Simulation summary

| Compound | Space group | Case | Method | Remark | Energy change of the overall reaction per etched atom [eV] |
|---|---|---|---|---|---|
| non-crystalline HfOF₂ | - | reaction Hf* + 4 F* + HCOOH(g) → Hf vacancy + HfF3(HCOO)(g) + HF(g) at a top Hf atom (originally bonded to 6 F), 1.39 nm^2 surface supercell | RPBE//r2SCAN+rVV10 | r2SCAN+rVV10 missed its lab check on which materials etch; one site of one small amorphous model | 1.17 |
| sixfold-coordinated site on GaF₃(011̄2) | - | reaction Ga* + 3 F* + 3 Si(CH3)3(OCH3)(g) → Ga vacancy + Ga(OCH3)3(g) + 3 SiF(CH3)3(g) at a top Ga atom (originally bonded to 6 F), 2.01 nm^2 surface supercell | ωB97M-V//r2SCAN+rVV10 | r2SCAN+rVV10 missed its lab check on which materials etch | 3.63 |
| BaF2(111) | - | reaction Ba* + 2 F* + H(Me2amd)(g) → Ba vacancy + BaF(Me2amd)(g) + HF(g) (Me2amd = N,N'-dimethylacetamidinate) at a top Ba atom (originally bonded to 7 F), 1.48 nm² cell | r2SCAN+rVV10 | this method missed its lab check on which materials etch | 6.63 |
| bulk crystalline CdF₂ | Fm-3m | etch reaction CdF2(s) + C2H6(g) → CdF(C2H5)(g) + HF(g) | r2SCAN+rVV10 | - | 3.85 |
| bulk crystalline CaF₂ | Fm-3m | etch reaction CaF2(s) + HI(g) → CaFI(g) + HF(g) | RPBE//r2SCAN+rVV10 | only r2SCAN+rVV10 has a lab check's verdict | 2.90 |
| bulk AlF3 | R-3c | etch reaction AlF3(s) + 2 iPrOH(g) → AlF(OiPr)2(g) + 2 HF(g) | ωB97M-V//r2SCAN+rVV10 | only r2SCAN+rVV10 has a lab check's verdict | 4.17 |
| bulk crystalline SrF₂ | Fm-3m | etch reaction SrF2(s) + 2 HBr(g) → SrBr2(g) + 2 HF(g) | HSE06-D3(BJ)//r2SCAN+rVV10 | only r2SCAN+rVV10 has a lab check's verdict | 3.62 |
| bulk crystalline CuCl | F-43m | etch reaction CuCl(s) + TMEDA(g) → CuCl(TMEDA)(g) (TMEDA = tetramethylethylenediamine) | r2SCAN+rVV10 | - | 0.28 |
| bare α-Al2O3(0001) | - | reaction Al* + 3 HCl(g) + 2 N2H4(g) → Al vacancy holding 3 H + AlCl3(N2H4)2(g) at a top Al atom (originally bonded to 3 O), 1.37 nm² cell | ωB97M-V//r2SCAN+rVV10 | not checked against measurements | -4.09 |
| fluorinated m-ZrO₂(1̄11), F areal density 18.0 × 10¹⁴ cm⁻² | - | reaction Zr* + 4 F* + 3 CH3SH(g) → Zr vacancy + ZrF(SCH3)3(g) + 3 HF(g) at a top Zr atom (originally bonded to 6 F; already out on the surface, 6.4 Å from its lattice site), restructured surface, 1.33 nm² supercell | r2SCAN+rVV10 | this method missed its lab check on which materials etch; the surface has many rebuilt forms, and lower ones may exist; the surface is metastable, as it has a lower form | 5.20 |
| bulk La2O3 | P-3m1 | etch reaction 1/2 La2O3(s) + 3 HCl(g) + pyridine(g) → LaCl3(py)(g) + 1.5 H2O(g) (py = pyridine) | HSE06-D3(BJ)//r2SCAN+rVV10 | only r2SCAN+rVV10 has a lab check's verdict | -0.80 |
| Cl-terminated (1̄11) surface of monoclinic HfO₂ with 9.2 Cl atoms per nm² | - | reaction Hf* + 4 Cl* + 4 Htfac(g) → Hf vacancy + Hf(tfac)4(g) + 4 HCl(g) (tfac = trifluoroacetylacetonate) at a top Hf atom (originally bonded to 4 O and 3 Cl), 1.31 nm^2 surface supercell | HSE06-D3(BJ)//r2SCAN+rVV10 | r2SCAN+rVV10 missed its lab check on which materials etch; includes the strain of a crowded layer; may include a rearrangement of the surface | 1.17 |
| a-SiO₂, 1.4 free OH per square nanometre | - | reaction Si* + 4 Hhfac(g) → Si vacancy holding 4 H + Si(hfac)4(g) at a top Si atom (originally bonded to 4 O), 1.45 nm^2 surface supercell | ωB97M-V//r2SCAN+rVV10 | r2SCAN+rVV10 missed its lab check on which materials etch; a state may be metastable; another Si also takes a fifth neighbour, which the equation doesn't show; one patch of a glass that a learned potential made; the site is in a strained three-membered ring; the surface is metastable, as it has a lower form | -1.66 |
| bulk crystalline HfF₄ | C2/c | etch reaction HfF4(s) + Hdmae(g) → HfF3(dmae)(g) + HF(g) (dmae = 2-dimethylaminoethoxide) | r2SCAN+rVV10 | - | 2.37 |
| β-ZrF₄(100) slab with one ZrF₄ unit added | - | reaction Zr* + 4 F* + 4 HI(g) → ZrI4(g) + 4 HF(g) at the added Zr atom (originally bonded to 6 F), 1.54 nm^2 surface supercell | r2SCAN+rVV10 | this method missed its lab check on which materials etch | 3.18 |
| bulk crystalline LaCl₃ | P63/m | etch reaction LaCl3(s) + 3 CF3COOH(g) → La(CF3COO)3(g) + 3 HCl(g) | r2SCAN+rVV10 | - | 2.97 |